Computed values

compound, space group, case, theory, result
cubic LaScGa₂(110) surface, Fm-3m, film 10.0 angstroms in thickness, HSE06, average DOS within approximately ±0.2 eV of the Fermi level 0.547 states/eV per atom
orthorhombic Ca₂IrPt₃Al₄, C222, "Si(Al) center (site 1 of 3), 1/12 substitution", HSE06, average DOS within approximately ±0.4 eV of the Fermi level 0.324 states/eV per atom